formula	space group	case	method	remark	result	lab value
cubic OsTa3	Pm-3n	pair: Os Ta	PET-MAD, in a cluster expansion on structures that the potential relaxed and DFT didn't	-	antisite fraction at 1000 K from an MLIP-based cluster expansion 0.0 %; chemical ordering energy from a cluster expansion fitted to a machine-learning potential 211 meV atom⁻¹	-
monoclinic AgLi	C2/m	-	r2SCAN meta-GGA	-	ρ_calc 5.89 g/cm^3; cohesive energy per atom 2.37 eV per atom; density of states at the Fermi energy 0.303 per eV per atom	AgLi (CsCl type, Pm-3m): density = 5.99 g/cm³
orthorhombic CeNb2O6	Pbcn	-	r²SCAN+U	-	formation energy per atom -3.26 eV per atom	-
orthorhombic Pd3Te2	Cmcm	-	r2SCAN meta-GGA	-	total magnetic moment per atom 0.00 Bohr magnetons per atom	-
orthorhombic B4LiY	Cmmm	-	DFT (PBE)	-	formation energy per atom -0.41 eV per atom	-
hexagonal B2V	-	-	r2SCAN meta-GGA	-	ρ_calc 5.18 g/cm^3; cohesive energy per atom 6.46 eV per atom; density of states at the Fermi energy 0.39 per eV per atom	density = 5.1 g/cm³ (AlB2 type, X-ray density), cohesive energy = 6.334 eV per atom (derived from the formation enthalpy)
monoclinic BrClV	Pc	-	r²SCAN+rVV10	-	mean atomic volume 22.7 Å3/atom	-
monoclinic Gd3KS5	C2/m	-	DFT (PBE)	-	total magnetic moment per atom 0.00 Bohr magnetons per atom	-
cubic Ga8NbRe	Pm-3m	-	r2SCAN meta-GGA	-	bulk modulus 97 GPa	-
tetragonal FeK2NiO4	I-4	-	r²SCAN+U	-	total magnetic moment per atom 0.25 Bohr magnetons per atom	-
orthorhombic Be3F2O2	Pmc21	-	r²SCAN+rVV10	-	mean atomic volume 8.0 Å3/atom	-
orthorhombic C4N6	Cmce	-	HSE06 hybrid DFT	-	theoretical energy gap 3.00 eV	-
tetragonal BeFe4Si4	I4mm	-	r2SCAN meta-GGA	the magnetic order is undecided	total magnetic moment per atom 0.00 Bohr magnetons per atom	-
cubic LuO6Pb2Sb	Fm-3m	-	r2SCAN meta-GGA	-	high-frequency dielectric constant ε∞ (r2SCAN) 5.62	-
hexagonal Co4NiPt	P-6	-	r2SCAN meta-GGA	-	total magnetic moment per atom 1.43 Bohr magnetons per atom	-
cubic NpO2	Fm-3m	-	r2SCAN meta-GGA	-	theoretical smallest direct gap 0.92 eV	-
SmAu2Ge2	P21/m	-	r2SCAN meta-GGA	-	ρ_calc 11.26 g/cm^3; density of states at the Fermi energy 0.27 per eV per atom	-
orthorhombic C4SY3	Immm	-	r2SCAN meta-GGA	-	theoretical energy gap 0.00 eV	-
WICl2	Amm2	-	HSE06 hybrid DFT	-	theoretical smallest direct gap 2.56 eV; ρ_calc 4.17 g/cm^3	-
monoclinic LiMn4O8	Cm	-	r²SCAN+U	-	formation energy per atom -1.93 eV per atom	-
Mn2O3	Immm	-	r²SCAN+U	the magnetic order is undecided	total magnetic moment per atom 0.00 Bohr magnetons per atom	-
rhombohedral HfHgSe2	R-3m	-	HSE06 hybrid DFT	relaxed again to a c axis 10% longer than its try's	B (HSE06) 14 GPa; elastic shear modulus μ at the HSE06 level 10 GPa; Young's modulus E from the HSE06 hybrid functional 25 GPa	-
orthorhombic In2Mg2PtZn	F222	-	DFT (PBE)	-	ρ_calc 7.42 g/cm^3; formation energy with respect to competing phases 28 meV atom⁻¹; cohesive energy per atom 2.71 eV per atom; density of states at the Fermi energy 0.32 per eV per atom	-
Tl2Sb2S	R3m	-	r²SCAN+rVV10	-	bulk modulus 25 GPa	-
MnScO3	P-1	-	r²SCAN+U+rVV10	-	ρ_calc 4.47 g/cm^3; formation energy with respect to competing phases 72 meV atom⁻¹	MnScO3 (P63cm): density = 4350 kg/m³
Li2MnNi4Ga3	R3m	-	r2SCAN meta-GGA	-	formation energy per atom -0.36 eV per atom	-
Mg2HgZnPo4	I-4	-	r²SCAN+rVV10	-	shear modulus μ 12 GPa; Young modulus 33 GPa	-
hexagonal NbSSe	P63mc	-	optB86b-vdW	-	ρ_calc 5.57 g/cm^3; density of states at the Fermi energy 0.96 per eV per atom	-
rhombohedral CrLiTe3V	R-3	-	r²SCAN+rVV10	-	formation energy per atom -0.68 eV per atom	-
Si3P2H6	I213	-	r2SCAN meta-GGA	-	high-frequency dielectric constant ε∞ (r2SCAN) 2.80	-
orthorhombic Ge3IrLiMn7	Imm2	-	r2SCAN meta-GGA	-	mean atomic volume 14.0 Å3/atom	-
CaUSn6	Fm-3m	-	DFT (PBE)	-	total magnetic moment per atom 0.00 Bohr magnetons per atom	-